First-principles data

Formula; System; Theory; Remark; log10 of the ratio of the uptake rate on Cu(111) to that on SiOCH at 250 °C
bare Cu(111) versus methylated amorphous SiO2 (a model of SiOCH), with 2.8 Si-CH3 and 1.4 OH per nm²; "initial uptake of bis(ethylcyclopentadienyl)ruthenium after the inhibitor butanethiol (100 Pa; a full layer wherever it stays), precursor at 10 Pa"; transition-state theory on optB88-vdW//r²SCAN+rVV10 (no better than guessing on published processes); "r2SCAN+rVV10 missed its lab check on sticking probabilities; first steps on ideal surfaces, not a film's selectivity; one patch of a glass that a learned potential made; the slab may have a lower form; this approach missed its lab check on selectivity; uptake on Cu(111) is rough; uptake on SiOCH may be too high"; -13.4